DFT results

When Al(NMe2)3 adsorbed on α-cristobalite SiO2(101) with 4.9 single silanols per nm² (coverage 0.61 per nm², intact) is calculated with r2SCAN+rVV10 (remark: at best metastable, as a reacted form is lower in r2SCAN+rVV10), the deformation energy of the surface is 0.69 eV, the deformation energy of the adsorbate is 1.15 eV, the interaction energy of the deformed adsorbate and surface is -3.43 eV and the nonlocal dispersion term of the adsorption energy is -0.48 eV.

We ran r2SCAN+rVV10 on HCl on a Si(100)-(2×1) slab whose dimers each hold one NH2 and one H, with all NH2 on the same side of the row (coverage 0.85 per nm², intact) (remark: at best metastable, as a reacted form is lower in r2SCAN+rVV10) and found that its deformation energy of the surface is 0.01 eV, its deformation energy of the adsorbate is 0.01 eV, its interaction energy of the deformed adsorbate and surface is -0.27 eV, its nonlocal dispersion term of the adsorption energy is -0.10 eV, its zero-point energy change on adsorption is 0.03 eV and its highest harmonic wavenumber of the adsorbate is 2692 cm-1.

We ran r2SCAN+rVV10 on GeH4 adsorbed on fluorinated α-Al2O3(0001), with 15.3 bridging F per nm² (coverage 0.73 per nm², intact) and found that its deformation energy of the surface is 0.00 eV, its deformation energy of the adsorbate is 0.00 eV, its interaction energy of the deformed adsorbate and surface is -0.16 eV, its nonlocal dispersion term of the adsorption energy is -0.12 eV, its zero-point energy change on adsorption is 0.03 eV and its highest harmonic wavenumber of the adsorbate is 2173 cm-1.

When MoCl5/hydroxylated m-HfO2(-111), OH density 2.3 nm⁻² terminal and 2.3 nm⁻² bridging (coverage 0.76 per nm², intact) is calculated with r2SCAN+rVV10 (remark: partly dissociated, with a bond stretched by over 18%; a bond of the surface opens), the deformation energy of the surface is 4.03 eV, the deformation energy of the adsorbate is 2.44 eV, the interaction energy of the deformed adsorbate and surface is -9.64 eV, the nonlocal dispersion term of the adsorption energy is -0.59 eV, the zero-point energy change on adsorption is 0.03 eV and the highest harmonic wavenumber of the adsorbate is 414 cm-1.